Relaxed structures from a DFT study of these cases:
- H2O adsorbed on a full inhibitor layer of (dimethylamino)dimethyl(octyl)silane (bound by SiMe2(nOct)(NMe2) + H* → SiC10H23* + C2H7N; 2.8 per nm²) on amorphous SiO2 with 4.1 OH per nm²
- the reaction C10H23Si* + H2O → C10H24OSi + H* at a full inhibitor layer of (dimethylamino)dimethyl(octyl)silane (bound by SiMe2(nOct)(NMe2) + H* → SiC10H23* + C2H7N; 2.8 per nm²) on amorphous SiO2 with 4.1 OH per nm²

They can include metastable forms and reference structures, such as a clean host or a free molecule. Learned potentials proposed many of the starting structures, and made any amorphous part.

A slab (C40H102O61Si33), relaxed in r2SCAN+rVV10 with the first 34 atoms held:
236
Lattice="12.0481 0 0 -0.1842 12.0409 0 0 0 37.5" pbc="T T F"
H 6.495 8.504 6
H 1.397 2.37 6.221
H 5.891 4.253 6.189
H 11.44 11.547 6.236
O 0.269 11.591 6.618
O 0.771 2.226 6.933
O 8.161 3.645 7.092
H 10.633 4.226 7.212
Si 6.606 3.958 7.436
Si 6.571 8.685 7.449
Si 0.771 0.764 7.654
O 7.192 10.182 7.743
H 2.94 4.14 7.884
Si 9.444 3.98 8.027
O 5.941 2.668 8.148
O 7.549 7.546 8.092
O 5.076 8.57 8.086
O 2.237 0.405 8.21
O 6.488 5.182 8.481
O 9.145 0.083 8.704
O 11.695 0.874 8.784
O 9.067 5.368 8.81
O 3.884 10.753 8.875
O 9.703 2.679 8.951
Si 7.654 6.183 8.968
Si 7.948 10.878 9.001
Si 3.326 0.06 9.347
Si 10.2 1.178 9.301
Si 4.285 9.267 9.312
O 8.806 9.659 9.647
O 2.968 8.441 9.835
O 6.863 11.426 10.101
O 5.329 9.28 10.562
O 2.308 11.819 10.685
Si 3 4.289 9.334
O 2.983 5.884 9.478
O 4.473 1.164 9.664
Si 5.366 2.518 9.672
O 4.373 3.743 9.989
O 1.789 3.579 10.153
O 7.307 6.437 10.527
Si 2.839 7.024 10.582
O 6.531 2.639 10.816
O 10.323 1.081 10.911
Si 9.207 9.466 11.208
O 1.398 6.812 11.301
O 10.702 9.978 11.455
O 11.728 3.228 11.596
O 4.133 7.025 11.577
Si 1.293 3.309 11.676
O 9.005 7.955 11.716
Si 7.107 11.463 11.704
O 9.051 3.14 11.836
Si 4.964 8.397 11.906
Si 10.456 2.309 11.977
Si 7.594 2.439 12.032
Si 7.659 7.081 11.961
Si 1.986 0.297 12.121
O 7.888 0.854 12.1
O 8.203 10.364 12.088
O 1.977 1.928 12.231
O 0.298 11.831 12.313
O 6.406 7.991 12.502
O 1.69 4.584 12.629
O 5.845 11.21 12.686
Si 1.154 6.124 12.758
O 3.957 9.241 12.848
Si 11.426 10.593 12.76
O 7.948 5.999 13.113
O 0.298 9.367 13.285
O 2.714 11.619 13.254
O 11.698 6.139 13.367
O 10.743 1.773 13.473
O 7.106 2.802 13.544
O 1.942 7.163 13.749
O 10.36 11.206 13.823
Si 3.329 10.274 13.921
Si 1.147 8.477 14.34
Si 5.942 11.218 14.328
Si 10.283 0.626 14.53
Si 8.276 6.256 14.695
O 6.202 0.696 14.828
Si 7.349 1.825 14.837
O 9.694 7.041 14.804
H 7.165 9.369 14.82
O 8.738 0.998 14.851
H 4.324 6.001 14.923
Si 11.227 6.575 14.893
O 2.286 9.484 14.878
O 7.147 10.333 14.91
O 4.512 10.735 14.902
H 2.248 4.272 15.182
O 7.129 7.224 15.315
H 3.079 1.517 15.435
H 1.132 2.909 15.414
O 0.076 7.868 15.382
H 5.33 4.681 15.541
O 8.501 4.887 15.492
H 7.835 4.223 15.731
H 3.979 0.358 15.836
C 4.825 5.612 15.816
O 11.096 0.643 15.92
C 1.701 3.692 15.927
O 11.47 5.397 15.937
H 10.237 9.502 15.894
O 3.328 0.975 16.191
O 7.146 2.703 16.18
H 4.28 8.679 16.214
H 4.049 5.357 16.542
Si 5.988 6.895 16.499
H 8.861 10.431 16.474
H 1.275 11.191 16.461
H 2.43 3.204 16.578
C 9.874 10.111 16.721
C 5.085 8.455 16.911
H 5.751 9.319 16.946
Si 0.54 4.719 16.952
Si 10.99 11.533 17.15
H 2.149 6.573 17.254
H 7.342 11.923 17.306
H 0.655 9.846 17.392
C 0.702 10.944 17.36
H 5.77 0.007 17.498
H 11.092 2.884 17.525
H 8.704 7.456 17.495
H 4.401 2.597 17.62
H 9.81 9.468 17.602
Si 6.819 2.237 17.773
H 7.374 5.348 17.79
H 3.376 10.772 17.829
C 6.73 0.381 17.863
C 1.465 6.032 17.921
H 4.631 8.357 17.899
C 6.938 6.327 18.001
C 11.664 3.608 18.108
H 5.206 4.062 18.238
C 5.193 2.972 18.272
H 0.761 6.785 18.297
H 9.154 2.453 18.433
C 8.058 7.304 18.367
H 1.871 0.471 18.479
H 7.637 8.291 18.6
C 1.48 11.44 18.583
H 9.47 0.379 18.727
H 0.306 3.053 18.749
H 8.313 3.948 18.688
H 10.973 4.159 18.749
C 10.54 0.17 18.767
C 8.221 2.867 18.822
H 2.794 4.521 18.752
C 2.793 10.687 18.754
H 6.821 0.081 18.909
H 6.259 6.185 18.851
H 10.706 7.874 18.936
H 2.571 9.616 18.866
H 3.939 6.723 18.983
H 11.059 1.062 19.119
C 2.247 5.412 19.091
H 5.433 10.28 19.15
H 4.95 2.671 19.295
H 9.326 5.845 19.294
C 8.923 6.837 19.53
H 0.883 11.321 19.495
H 10.5 11.426 19.518
C 3.244 6.36 19.748
H 4.11 0.159 19.778
H 1.54 5.052 19.848
C 10.078 7.78 19.832
C 3.641 11.15 19.931
H 9.687 8.786 20.036
H 2.718 7.248 20.12
C 4.896 10.304 20.103
H 7.686 10.44 20.124
C 8.101 2.557 20.318
H 0.625 8.414 20.348
H 4.607 9.266 20.305
H 8.301 6.708 20.427
H 8.063 1.472 20.479
H 4.601 4.862 20.478
H 10.199 2.731 20.746
H 7.155 2.955 20.71
H 11.339 6.324 20.792
H 5.628 7.172 20.779
C 4.044 5.719 20.877
H 3.045 11.126 20.853
H 9.301 4.221 20.955
C 10.943 7.328 21
H 7.105 9.048 21.005
C 9.255 3.138 21.128
C 7.229 10.134 21.074
H 5.959 11.872 21.142
C 5.852 10.78 21.192
C 0.055 8.278 21.276
C 5.017 6.681 21.547
H 11.705 9.268 21.534
H 3.359 5.309 21.63
H 10.313 7.227 21.893
H 4.454 7.485 22.038
H 6.54 5.248 22.052
H 1.395 6.823 22.117
H 9.136 9.991 22.113
C 8.163 10.475 22.225
H 5.429 10.567 22.182
H 8.332 11.553 22.285
C 0.995 7.808 22.383
H 1.855 8.484 22.432
H 7.472 7.521 22.505
C 9.157 2.88 22.623
C 5.94 6.016 22.56
H 9.131 1.8 22.813
H 8.205 3.277 22.999
H 11.256 3.079 23.061
H 10.358 4.577 23.172
H 7.74 10.153 23.18
H 5.341 5.485 23.311
C 6.872 6.999 23.258
C 10.306 3.505 23.406
H 8.429 5.587 23.771
H 11.572 6.999 23.769
C 0.331 7.734 23.754
H 6.274 7.772 23.754
H -0.095 8.701 24.034
C 7.801 6.333 24.263
H 1.047 7.447 24.527
H 8.461 7.057 24.745
C 10.184 3.324 24.912
H 7.235 5.821 25.045
H 10.199 2.254 25.153
H 9.207 3.695 25.243
H 0.21 3.68 25.357
H 11.246 5.106 25.459
C 11.279 4.037 25.696
C 11.151 3.842 27.2
H 11.212 2.784 27.465
H 10.19 4.216 27.56
H 11.937 4.367 27.744

A slab (C40H102O61Si33), relaxed in r2SCAN+rVV10 with the first 34 atoms held:
236
Lattice="12.0481 0 0 -0.1842 12.0409 0 0 0 37.5" pbc="T T F"
H 6.495 8.504 6
H 1.397 2.37 6.221
H 5.891 4.253 6.189
H 11.44 11.547 6.236
O 0.269 11.591 6.618
O 0.771 2.226 6.933
O 8.161 3.645 7.092
H 10.633 4.226 7.212
Si 6.606 3.958 7.436
Si 6.571 8.685 7.449
Si 0.771 0.764 7.654
O 7.192 10.182 7.744
H 2.94 4.14 7.884
Si 9.444 3.98 8.027
O 5.941 2.668 8.148
O 7.549 7.546 8.092
O 5.076 8.57 8.086
O 2.237 0.405 8.21
O 6.488 5.182 8.481
O 9.145 0.083 8.704
O 11.695 0.874 8.784
O 9.067 5.368 8.81
O 3.884 10.753 8.875
O 9.703 2.679 8.951
Si 7.654 6.183 8.968
Si 7.948 10.878 9.001
Si 3.326 0.06 9.347
Si 10.2 1.178 9.301
Si 4.285 9.267 9.312
O 8.806 9.659 9.647
O 2.968 8.441 9.835
O 6.863 11.426 10.101
O 5.329 9.28 10.562
O 2.308 11.819 10.685
Si 3.013 4.295 9.33
O 3.027 5.891 9.454
O 4.474 1.162 9.665
Si 5.369 2.515 9.675
O 4.377 3.739 9.991
O 1.795 3.604 10.155
O 7.312 6.435 10.532
Si 2.859 7.018 10.569
O 6.519 2.635 10.835
O 10.313 1.073 10.906
Si 9.21 9.462 11.206
O 1.416 6.78 11.265
O 10.711 9.965 11.438
O 11.719 3.227 11.556
O 4.14 7.028 11.577
Si 1.28 3.316 11.666
O 9.001 7.955 11.722
Si 7.111 11.461 11.709
O 9.04 3.151 11.802
Si 10.442 2.319 11.946
Si 4.96 8.406 11.91
Si 7.594 2.441 12.043
Si 7.652 7.085 11.969
Si 1.984 0.294 12.121
O 7.885 0.856 12.107
O 8.216 10.37 12.085
O 1.974 1.934 12.226
O 0.294 11.836 12.302
O 6.403 8.003 12.505
O 1.659 4.571 12.65
Si 1.148 6.125 12.729
Si 11.431 10.585 12.74
O 5.863 11.196 12.708
O 3.944 9.25 12.843
O 7.924 6.018 13.143
O 11.669 6.202 13.269
O 0.318 9.373 13.261
O 2.712 11.628 13.262
O 10.722 1.782 13.435
O 7.162 2.805 13.574
O 1.941 7.159 13.719
O 10.357 11.191 13.8
H 3.225 2.472 13.92
Si 3.334 10.282 13.931
Si 1.153 8.47 14.317
Si 5.953 11.209 14.355
Si 10.302 0.622 14.486
H 4.394 1.718 14.551
O 3.875 2.527 14.628
Si 8.254 6.286 14.723
O 6.217 0.705 14.825
Si 11.229 6.567 14.818
O 9.693 7.034 14.814
O 8.767 0.972 14.874
Si 7.388 1.818 14.861
H 4.351 6.078 14.92
H 7.179 9.38 14.897
O 2.28 9.481 14.878
O 4.521 10.724 14.91
O 7.166 10.347 14.957
O 0.07 7.854 15.342
O 7.137 7.287 15.355
H 5.302 4.73 15.534
O 8.451 4.924 15.543
O 11.556 5.311 15.739
O 11.207 0.678 15.807
H 7.784 4.262 15.778
C 4.828 5.673 15.819
H 10.593 9.611 16.087
O 7.195 2.653 16.236
H 2.021 3.57 16.276
H 4.244 8.722 16.316
H 0.574 2.564 16.365
H 4.026 5.425 16.519
Si 5.987 6.941 16.531
H 1.357 10.775 16.718
H 9.182 10.371 16.817
C 1.15 3.328 16.892
C 10.252 10.187 16.947
H 4.238 2.314 16.974
C 5.051 8.472 17.001
H 5.689 9.351 17.107
H 1.67 0.406 17.21
Si 0.096 4.821 17.208
Si 11.198 11.772 17.173
H 7.458 11.954 17.167
H 2.008 6.325 17.311
C 0.975 11.503 17.442
H 5.736 11.756 17.493
Si 6.598 2.108 17.726
H 8.815 7.365 17.739
C 6.821 0.252 17.802
H 1.521 2.885 17.821
H 10.068 3.649 17.783
H 10.373 9.556 17.831
C 4.814 2.605 17.855
H 7.372 5.425 17.902
H 4.717 3.688 17.97
C 1.136 6.181 17.965
H 0.606 7.14 17.959
H 4.598 8.274 17.978
C 6.912 6.402 18.06
C 10.657 4.439 18.253
H 10.017 5.322 18.32
H 9.609 0.906 18.376
H 7.615 8.435 18.416
H 3.259 10.189 18.388
C 7.997 7.406 18.47
C 10.65 0.669 18.602
H 4.362 2.139 18.736
H 3.305 11.906 18.707
H 11.176 1.604 18.804
H 6.873 11.984 18.824
H 7.835 3.909 18.933
H 6.187 6.279 18.875
C 1.349 11.062 18.863
C 7.565 2.871 19.131
H 3.695 6.23 19.144
H 0.882 10.097 19.099
C 2.858 10.965 19.052
H 8.514 2.34 19.249
H 10.909 4.123 19.269
C 1.606 5.841 19.387
H 10.573 7.746 19.425
H 10.66 0.066 19.514
H 1.795 4.764 19.488
H 2.765 7.648 19.586
H 0.949 11.778 19.591
C 2.878 6.576 19.792
C 8.555 7.17 19.87
H 8.796 6.107 19.996
H 9.566 9.066 19.991
H 5.291 10.014 19.976
H 0.803 6.068 20.1
C 9.795 8.004 20.157
H 5.148 11.745 20.15
C 6.784 2.794 20.449
H 5.914 3.461 20.402
C 3.317 10.709 20.485
H 6.374 1.784 20.597
H 7.776 7.392 20.61
C 4.834 10.796 20.598
H 2.963 9.729 20.833
H 5.388 6.109 21.03
H 0.323 8.313 21.011
H 4.892 7.787 21.126
H 2.86 11.453 21.15
C 3.268 6.373 21.252
H 8.041 4.162 21.53
H 3.142 5.317 21.521
H 7.346 9.985 21.45
H 7.223 11.732 21.458
C 4.703 6.791 21.55
C 10.357 7.829 21.561
H 11.449 9.684 21.594
H 8.492 2.477 21.713
C 7.629 3.153 21.664
H 10.55 6.764 21.747
C 11.644 8.619 21.774
H 2.577 6.934 21.893
C 5.405 10.725 22.007
C 6.927 10.831 22.011
H 9.597 8.134 22.291
H 5.099 9.792 22.497
H 4.983 11.539 22.611
H 7.118 6.285 22.837
H 6.809 8.006 22.793
H 6.001 3.774 22.923
C 6.854 3.084 22.971
C 5.044 6.805 23.034
H 6.425 2.08 23.084
C 0.221 8.449 23.157
H 1.201 8.939 23.165
C 6.519 7.078 23.3
H 0.411 7.384 23.336
C 7.532 10.876 23.408
H 8.622 10.927 23.372
H 4.766 5.844 23.485
H 4.433 7.564 23.54
H 7.26 9.991 23.986
H 7.175 11.751 23.958
H 8.12 4.42 24.083
H 11.214 10.078 24.123
H 8.556 2.729 24.237
C 7.699 3.413 24.194
C 11.417 9.016 24.286
H 10.456 8.505 24.363
C 6.852 7.18 24.782
H 7.916 7.366 24.945
H -0.129 8.918 25.25
H 6.592 6.257 25.306
H 6.294 7.993 25.254
H 6.044 3.987 25.441
C 6.924 3.334 25.502
H 6.534 2.318 25.635
H 8.163 4.726 26.567
C 7.755 3.72 26.718
H 8.619 3.051 26.79
C 6.961 3.679 28.016
H 6.112 4.366 27.975
H 6.564 2.678 28.201
H 7.574 3.958 28.874

A slab (C40H100O60Si33), relaxed in r2SCAN+rVV10 with the first 34 atoms held:
233
Lattice="12.0481 0 0 -0.1842 12.0409 0 0 0 37.5" pbc="T T F"
H 6.495 8.504 6
H 1.397 2.37 6.221
H 5.891 4.253 6.189
H 11.44 11.547 6.236
O 0.269 11.591 6.618
O 0.771 2.226 6.933
O 8.161 3.645 7.092
H 10.633 4.226 7.212
Si 6.606 3.958 7.436
Si 6.571 8.685 7.449
Si 0.771 0.764 7.654
O 7.192 10.182 7.743
H 2.94 4.14 7.884
Si 9.444 3.98 8.027
O 5.941 2.668 8.148
O 7.549 7.546 8.092
O 5.076 8.57 8.086
O 2.237 0.405 8.21
O 6.488 5.182 8.481
O 9.145 0.083 8.704
O 11.695 0.874 8.784
O 9.067 5.368 8.81
O 3.884 10.753 8.875
O 9.703 2.679 8.951
Si 7.654 6.183 8.968
Si 7.948 10.878 9.001
Si 3.326 0.06 9.347
Si 10.2 1.178 9.301
Si 4.285 9.267 9.312
O 8.806 9.659 9.647
O 2.968 8.441 9.835
O 6.863 11.426 10.101
O 5.329 9.28 10.562
O 2.308 11.819 10.685
Si 3.01 4.295 9.329
O 3.028 5.892 9.45
O 4.476 1.161 9.662
Si 5.367 2.515 9.674
O 4.374 3.738 9.991
O 1.789 3.613 10.155
O 7.303 6.441 10.526
Si 2.859 7.017 10.564
O 6.517 2.636 10.835
O 10.309 1.081 10.908
Si 9.202 9.464 11.209
O 1.413 6.785 11.258
O 10.697 9.981 11.449
O 11.717 3.236 11.559
O 4.14 7.023 11.575
Si 1.283 3.313 11.668
O 8.996 7.955 11.725
Si 7.1 11.458 11.71
O 9.032 3.148 11.82
Si 10.442 2.326 11.949
Si 4.958 8.402 11.908
Si 7.585 2.436 12.048
Si 7.648 7.082 11.963
Si 1.986 0.302 12.121
O 7.876 0.852 12.11
O 8.204 10.366 12.09
O 1.971 1.934 12.212
O 0.291 11.85 12.294
O 6.399 7.995 12.509
O 1.659 4.576 12.646
Si 1.14 6.124 12.716
Si 11.433 10.603 12.741
O 5.85 11.19 12.705
O 3.934 9.24 12.84
O 7.923 5.986 13.109
O 0.326 9.384 13.242
O 11.657 6.195 13.251
O 2.697 11.614 13.264
O 10.728 1.793 13.44
O 7.129 2.791 13.578
O 1.926 7.152 13.718
O 10.383 11.208 13.829
Si 3.324 10.273 13.928
Si 1.142 8.474 14.301
Si 5.937 11.199 14.353
Si 10.303 0.644 14.497
Si 8.255 6.225 14.691
O 6.21 0.68 14.842
Si 11.214 6.565 14.796
O 9.673 7.007 14.792
H 7.172 9.366 14.835
O 8.761 0.974 14.861
Si 7.368 1.794 14.858
H 4.35 5.906 14.892
O 2.271 9.472 14.88
O 7.151 10.326 14.949
O 4.512 10.697 14.913
O 7.114 7.192 15.326
O 0.039 7.864 15.309
H 5.34 4.596 15.548
O 8.482 4.854 15.489
H 2.247 3.984 15.592
O 11.542 5.331 15.749
O 11.176 0.739 15.843
H 7.818 4.206 15.767
C 4.832 5.531 15.801
H 1.039 2.743 15.947
H 10.67 9.61 16.032
O 7.174 2.62 16.243
H 4.237 8.596 16.2
C 1.605 3.576 16.376
H 1.5 11.303 16.391
H 4.039 5.292 16.514
Si 5.972 6.831 16.493
H 9.26 10.342 16.785
C 5.005 8.347 16.93
C 10.335 10.172 16.902
Si 0.414 4.84 17.035
H 5.639 9.225 17.064
H 4.292 1.969 17.164
H 2.251 3.175 17.161
H 2.031 6.734 17.239
Si 11.244 11.776 17.152
C 1.041 11.59 17.342
H 7.654 11.883 17.32
H 5.901 11.695 17.365
H 1.614 0.551 17.57
H 10.748 3.254 17.748
H 0.405 7.144 17.704
H 8.765 7.315 17.652
C 6.928 0.176 17.822
Si 6.686 2.023 17.754
H 7.358 5.303 17.832
C 1.173 6.37 17.822
H 10.472 9.534 17.781
H 4.712 3.506 17.942
H 4.498 8.155 17.881
H 3.553 10.591 17.914
C 4.886 2.428 17.958
C 6.904 6.281 18.011
H 1.267 9.583 18.115
C 11.287 4.066 18.242
C 8.002 7.26 18.439
C 1.469 10.611 18.442
H 9.758 0.975 18.486
H 7.598 8.277 18.53
H 8.703 3.11 18.565
H 10.553 4.797 18.593
C 10.74 0.542 18.686
H 6.184 6.143 18.829
C 2.942 10.748 18.811
H 4.521 2.044 18.916
H 6.802 11.895 18.865
C 7.738 2.885 19.035
H 3.65 5.964 18.992
H 11.383 1.334 19.071
H 11.797 3.655 19.116
H 3.128 11.783 19.129
H 7.292 3.861 19.254
H 2.76 4.475 19.251
C 1.55 6.273 19.304
H 10.605 7.682 19.302
H 0.865 10.765 19.347
H 5.491 9.933 19.463
H 10.428 11.837 19.476
C 2.841 5.517 19.587
H 3.27 8.763 19.58
H 8.985 5.823 19.703
H 1.658 7.283 19.713
C 8.667 6.871 19.754
H 0.731 5.814 19.872
C 3.393 9.801 19.915
C 9.859 7.749 20.105
H 9.54 8.8 20.132
H 8.31 1.131 20.196
C 4.838 10.029 20.339
C 7.992 2.164 20.365
H 9.973 2.932 20.543
H 7.923 6.918 20.562
H 5.346 5.484 20.721
H 4.947 11.066 20.684
H 2.735 9.914 20.787
H 7.063 2.106 20.947
H 0.25 8.493 20.955
H 4.631 3.919 21.051
C 3.228 5.56 21.061
H 5.305 8.052 21.06
H 7.428 9.345 21.09
C 9.072 2.881 21.166
H 8.768 3.921 21.334
C 4.603 4.975 21.351
H 10.94 6.377 21.363
H 3.207 6.604 21.4
C 10.521 7.39 21.428
C 5.322 9.087 21.432
H 2.468 5.035 21.656
C 11.623 8.373 21.81
C 6.724 9.423 21.927
H 11.175 9.361 21.985
H 9.758 7.354 22.213
H 6.746 10.472 22.245
H 9.68 1.182 22.341
H 4.623 9.116 22.277
H 7.129 5.152 22.377
C 9.433 2.24 22.497
H 11.483 2.878 22.487
H 6.516 3.559 22.752
C 5.03 5.109 22.807
H 7.199 7.481 22.771
H 0.836 6.98 22.85
C 6.45 4.612 23.047
C 0.384 7.962 23.036
H 4.959 6.162 23.106
C 7.181 8.532 23.073
H 8.567 2.257 23.171
C 10.613 2.945 23.155
H 10.381 4.014 23.24
H 1.219 8.659 23.165
H 8.183 8.796 23.418
H 4.331 4.561 23.451
H 6.502 8.615 23.926
H 0.202 4.946 24.264
H 10.814 7.173 24.262
C 11.61 7.917 24.319
H 1.07 2.619 24.409
H 11.05 1.292 24.452
C 10.985 2.383 24.522
C 6.918 4.774 24.486
H 11.144 8.887 24.512
H 7.942 4.418 24.616
H 6.889 5.823 24.791
C 0.254 2.926 25.073
H 10.176 2.597 25.232
H 6.28 4.212 25.173
C 0.275 4.442 25.229
H 0.181 7.666 25.182
H 1.198 4.78 25.704
H 11.487 4.786 25.844
H 0.456 2.457 26.041

A slab (C40H100O60Si33), relaxed in r2SCAN+rVV10 with the first 34 atoms held:
233
Lattice="12.0481 0 0 -0.1842 12.0409 0 0 0 37.5" pbc="T T F"
H 6.495 8.504 6
H 1.397 2.37 6.221
H 5.891 4.253 6.189
H 11.44 11.547 6.236
O 0.269 11.591 6.618
O 0.771 2.226 6.933
O 8.161 3.645 7.092
H 10.633 4.226 7.212
Si 6.606 3.958 7.436
Si 6.571 8.685 7.449
Si 0.771 0.764 7.654
O 7.192 10.182 7.743
H 2.94 4.14 7.884
Si 9.444 3.98 8.027
O 5.941 2.668 8.148
O 7.549 7.546 8.092
O 5.076 8.57 8.086
O 2.237 0.405 8.21
O 6.488 5.182 8.481
O 9.145 0.083 8.704
O 11.695 0.874 8.784
O 9.067 5.368 8.81
O 3.884 10.753 8.875
O 9.703 2.679 8.951
Si 7.654 6.183 8.968
Si 7.948 10.878 9.001
Si 3.326 0.06 9.347
Si 10.2 1.178 9.301
Si 4.285 9.267 9.312
O 8.806 9.659 9.647
O 2.968 8.441 9.835
O 6.863 11.426 10.101
O 5.329 9.28 10.562
O 2.308 11.819 10.685
Si 3.002 4.291 9.332
O 2.998 5.887 9.467
O 4.475 1.162 9.663
Si 5.365 2.517 9.67
O 4.372 3.741 9.99
O 1.786 3.591 10.152
O 7.308 6.438 10.527
Si 2.847 7.021 10.575
O 6.532 2.643 10.812
O 10.323 1.081 10.911
Si 9.203 9.469 11.209
O 1.404 6.803 11.285
O 10.699 9.979 11.455
O 11.728 3.232 11.592
O 4.136 7.024 11.575
Si 1.294 3.308 11.673
O 9.002 7.959 11.72
Si 7.1 11.466 11.707
O 9.051 3.144 11.827
Si 4.963 8.398 11.907
Si 10.456 2.313 11.97
Si 7.595 2.443 12.026
Si 7.659 7.081 11.962
Si 1.987 0.296 12.123
O 7.884 0.858 12.099
O 8.197 10.366 12.089
O 1.973 1.926 12.22
O 0.298 11.828 12.313
O 6.404 7.987 12.506
O 1.691 4.58 12.632
Si 1.158 6.121 12.742
O 5.838 11.219 12.691
O 3.952 9.24 12.847
Si 11.425 10.591 12.758
O 7.959 5.996 13.109
O 11.696 6.151 13.335
O 0.286 9.361 13.292
O 2.705 11.612 13.258
O 10.739 1.778 13.467
O 7.113 2.816 13.54
O 1.945 7.159 13.734
O 10.359 11.207 13.822
Si 3.33 10.274 13.926
Si 1.149 8.468 14.334
Si 5.918 11.241 14.338
Si 10.274 0.629 14.516
Si 8.289 6.239 14.691
O 6.181 0.723 14.824
O 8.729 0.993 14.839
Si 7.346 1.828 14.824
O 9.709 7.019 14.815
H 7.176 9.417 14.797
H 4.332 5.97 14.881
Si 11.244 6.553 14.874
O 2.281 9.477 14.877
O 7.143 10.375 14.923
O 4.507 10.724 14.911
H 2.287 4.04 15.213
O 7.139 7.201 15.314
H 1.031 2.801 15.353
O 0.088 7.843 15.38
H 5.365 4.659 15.467
O 8.519 4.867 15.483
H 7.851 4.208 15.73
C 4.839 5.571 15.765
O 11.084 0.653 15.911
C 1.648 3.507 15.918
O 11.516 5.345 15.875
H 10.294 9.498 15.879
O 7.165 2.695 16.181
H 4.266 8.638 16.187
H 1.304 11.309 16.421
H 4.067 5.281 16.482
Si 5.983 6.86 16.474
H 8.902 10.389 16.48
H 2.294 2.918 16.576
C 9.927 10.092 16.714
Si 0.541 4.628 16.91
C 5.068 8.413 16.888
H 5.732 9.279 16.924
Si 11.007 11.544 17.132
H 2.198 6.445 17.188
H 0.735 9.907 17.282
C 0.744 11.006 17.312
H 7.393 11.902 17.281
H 5.634 11.973 17.422
H 4.386 2.553 17.453
H 10.998 2.884 17.525
H 8.689 7.421 17.488
H 9.89 9.441 17.591
Si 6.801 2.189 17.748
C 6.753 0.331 17.822
H 7.365 5.313 17.764
H 3.42 10.814 17.803
C 1.501 5.928 17.861
H 4.611 8.312 17.875
C 6.923 6.287 17.982
C 11.592 3.606 18.09
C 5.133 2.88 18.181
H 5.138 3.971 18.197
H 0.808 6.702 18.217
C 8.039 7.266 18.357
H 1.884 0.487 18.53
H 9.099 2.455 18.479
H 7.616 8.252 18.59
C 1.509 11.447 18.565
H 9.488 0.367 18.714
H 8.214 3.924 18.737
H 10.913 4.215 18.692
H 2.803 4.418 18.725
C 2.825 10.694 18.717
C 10.559 0.164 18.758
H 0.194 3.049 18.771
H 6.242 6.136 18.83
H 2.604 9.62 18.783
H 6.827 0.025 18.868
C 8.147 2.839 18.853
H 3.958 6.623 18.938
H 10.7 7.792 18.912
C 2.262 5.317 19.048
H 11.069 1.058 19.114
H 5.445 10.237 19.135
H 4.816 2.53 19.168
H 9.286 5.797 19.297
C 8.899 6.798 19.523
H 0.901 11.278 19.462
H 10.52 11.417 19.506
C 3.259 6.267 19.703
H 4.138 0.122 19.813
H 1.543 4.975 19.802
C 10.072 7.723 19.81
C 3.658 11.112 19.923
H 9.699 8.739 19.998
H 2.733 7.159 20.065
C 4.906 10.253 20.087
H 7.691 10.368 20.114
C 8.013 2.507 20.343
H 0.62 8.338 20.318
H 4.609 9.214 20.274
H 8.279 6.688 20.423
H 7.996 1.42 20.491
H 4.618 4.78 20.455
H 7.056 2.882 20.73
H 10.104 2.717 20.781
C 4.051 5.636 20.842
H 11.312 6.262 20.789
H 5.637 7.089 20.753
H 3.047 11.061 20.834
H 9.178 4.188 20.999
C 10.929 7.274 20.984
H 7.11 8.975 20.993
C 7.235 10.061 21.064
H 5.973 11.802 21.147
C 9.152 3.103 21.164
C 0.053 8.213 21.249
C 5.86 10.71 21.185
C 5.012 6.609 21.517
H 11.715 9.209 21.504
H 3.362 5.227 21.591
H 10.298 7.194 21.878
H 4.437 7.419 21.985
H 6.526 5.185 22.076
H 1.395 6.755 22.084
H 9.144 9.915 22.1
C 8.171 10.399 22.214
H 5.433 10.489 22.171
H 8.341 11.477 22.275
C 0.994 7.739 22.354
H 1.854 8.416 22.404
H 7.457 7.456 22.51
C 5.915 5.961 22.558
C 9.057 2.834 22.658
H 9.039 1.752 22.842
H 8.103 3.221 23.038
H 11.156 3.044 23.093
H 10.249 4.536 23.207
H 7.75 10.076 23.17
H 5.301 5.442 23.306
C 6.831 6.957 23.259
C 10.203 3.464 23.44
H 11.578 6.919 23.741
C 0.331 7.66 23.725
H 6.223 7.746 23.716
H 8.355 5.544 23.859
H -0.105 8.624 24.003
C 7.724 6.313 24.309
H 1.048 7.382 24.498
H 8.381 7.045 24.784
C 10.087 3.282 24.947
H 7.131 5.836 25.093
H 10.112 2.212 25.189
H 9.108 3.645 25.281
H 0.111 3.655 25.384
H 11.137 5.074 25.484
C 11.178 4.006 25.725
C 11.056 3.816 27.231
H 11.124 2.759 27.499
H 10.094 4.185 27.593
H 11.842 4.348 27.77
